Calculated properties

| compound | case | functional | remark | result |
|---|---|---|---|---|
| isolated slab with 8 metal-atom layers built from bulk ferroelectric Pca21 Hf0.5Zr0.5O2 in the (011) orientation | polar axis c, Hf and Zr in alternate planes, with 3 × (O added as a peroxide) on each face per 37 Å² cell | r2SCAN+rVV10 | not checked against measurements | interlayer spacing between cation layers 1 and 2 (numbered from the positively polarized surface) 1.565 Å; interlayer spacing between cation layers 2 and 3 (numbered from the positively polarized surface) 1.945 Å; interlayer spacing between cation layers 3 and 4 (numbered from the positively polarized surface) 1.706 Å; interlayer spacing between cation layers 4 and 5 (numbered from the positively polarized surface) 1.866 Å; interlayer spacing between cation layers 5 and 6 (numbered from the positively polarized surface) 1.742 Å; interlayer spacing between cation layers 6 and 7 (numbered from the positively polarized surface) 1.943 Å |
| m-ZrO2 | complex of germanium on the zirconium site and germanium on the zirconium site, charge -1, spin 1/2, about C1 symmetry, nucleus: Ge with 3 O at 1.83 to 1.87 Å, part of the defect and with the most spin | DFT-HSE06 | this charge is never the stable one | CQ(⁷³Ge) 33.1 MHz; EFG asymmetry parameter η 0.61; Voronoi spin population of the atom 0.486 electrons; s contribution to the site's PAW-sphere spin magnetisation 0.286 electrons; p-orbital spin population in the atom's PAW sphere 0.141 electrons; d-orbital spin population in the atom's PAW sphere -0.001 electrons |
| elementary step SiHCl3* → SiHCl2* + Cl* on the F-precovered (10.1 per nm²) Si-terminated RhSi(011) surface of MnP type, axes b < a < c | 1.58 nm² cell | rev-vdW-DF2 | this method missed its lab check on clean surfaces' barriers; the layer has a lower arrangement that the search missed; the surface itself rearranges; counts from the reactant's rearranged layer; the top may be too high, as its layer is in a higher form than the reactant's; may include a further rebuilding of the surface; the clean surface's value is doubtful; it binds differently on the clean surface | ETS(covered) − ETS(clean), both relative to the gas phase 1.77 eV |
| gaseous ZnC12H28O4P2Se4, the monomer of Zn2(C6H14O2PSe2)4 (C6H14O2PSe2 has SMILES CC(C)OP(=[Se])([Se-])OC(C)C) | from the crystal with space group C2/c, 2 formula units per primitive cell | rev-vdW-DF2 | - | μ 0.05 D |